Simulation summary

Cu2GaAlO4 [P2/m]
functional: PBE+U
average volume per atom: 11.0 A^3/atom

NbSi3C2Ge2 [P3m1]
functional: DFT-PBE
formation energy: 0.12 eV/atom

tetragonal HfZrO4 (HZO) [P-4m2]
functional: HSE06@PBE
calculated lowest direct band-gap energy E_dir: 6.337 eV

tetragonal Ge2SnMgO4 [P4mm], at 1.5 gigapascals
functional: rVV10
volume strain ε_V: -4.780 %

orthorhombic WHfC2 [Imma]
functional: DFT-PBE
remark: doubtful
E − E(R-3m ordering): 48.74 meV per atom

NaLiC2 [Imm2]
functional: DFT-PBE
remark: doubtful
lattice parameter a: 4.041 Å
shortest Li–X distance (X in the first shell): 2.317 Å
d_max from Li to its first coordination shell: 2.317 Å

rhombohedral InY3N4 [R-3m], (0001) in-plane biaxial strain of +2.4%
functional: DFT-PBE
average volume per atom: 14.8 A^3/atom

monoclinic MnCuSrF7 [C2]
functional: DFT-r2SCAN
highest spin magnetic moment among all atomic sites: 3.750 μB

monoclinic MgSnO2 [P2_1/m], (001) in-plane biaxial strain of -1.5%
functional: PBE0@PBE
calculated lowest direct band-gap energy E_dir: 3.746 eV

SrMg2Bi2 [P-3m1]
functional: DFT-PBEsol
hole eff. mass (directional harmonic avg.): 0.074 m₀

tetragonal Pt2CoFe [I-4m2], at the lattice parameters of FeCoNi2
functional: DFT-PBE
Drude plasma energy ħω_p along the c axis: 5.867 eV
direction-averaged ρλ: 6.199 10⁻¹⁶ Ω m²
ρ_0λ within the basal plane: 6.662 10⁻¹⁶ Ω m²
c-axis resistivity scaling figure of merit (ρ_0λ): 5.441 10⁻¹⁶ Ω m²

orthorhombic CoRuTaTi [Pmmm]
functional: PET-OMat-S (machine-learned potential)
Voigt–Reuss–Hill shear modulus: 71.79 GPa
modulus of elasticity (Hill average): 193.0 GPa
Poisson's ratio (Hill): 0.344
polycrystalline longitudinal elastic wave velocity v_l: 5.259 km/s
aggregate shear-wave velocity V_S: 2.562 km/s
Debye temperature from elastic constants: 349.4 K